DFT results

1. elpasolite K2NaCrF6, Co-on-Cr substitution, site fraction 1/4: r²SCAN (remark: doubtful: the moment doesn't fit the electron count, so bands are partly filled on this k-mesh) net spin moment of the cell 12.88 μB, largest spin moment on one atom 3.170 μB
2. BaThSb2 (11-20) in R-3m, 6.9-Å-thick slab: GGA-PBEsol surface energy 0.93 J/m2
3. Sr2HgAsSb in Cmc21, (110) surface, 8.8 Å film: GGA-PBEsol ionization energy 2.94 eV
4. KBaSb (1 1 0) in F-43m, 8.6-Å-thick slab: GGA-PBEsol electron affinity 2.40 eV
5. Mo2GaB (11-20) in P6_3/mmc, 6.2-Å-thick slab: r²SCAN surface energy 2.93 J/m2
6. AlGaNb2O8 in Cm: SevenNet-0+D3(BJ) (machine-learned potential) transverse speed of sound in a polycrystal 3.665 km/s, elastic Debye temperature 529.0 K
7. LaIr3Pt2 in P6/mmm, Au substituting for Pt, 1 in 12: HSE (remark: doubtful: it includes the strain energy of another functional's geometry) substitution energy 0.73 eV
8. RbFeO6I in P312: r²SCAN volume 15.5 Å³/atom